[DFT-HSE06] N_O accompanied by added F near the interface of an a-SiO2 layer on a-InGaZnO4 (model #2), in the amorphous InGaZnO4, 3.5 Å away from interface 1 (remark: one site in one model; the defect moves or rebonds away from this site; an unsure charge correction; includes a wider rearrangement of the stack; not checked against measurements): E_b (positive if bound) vs. interstitial F 7.0 Å into amorphous InGaZnO4, E_F at the valence band maximum of amorphous InGaZnO4 = 1.84 eV